{"compound": "Cd2SiTe4", "space_group": "I-4", "method": "r2SCAN meta-GGA", "mass density [g/cc]": 5.46, "ΔE vs. competing phases [meV/atom]": 9, "E_coh [eV atom⁻¹]": 2.63}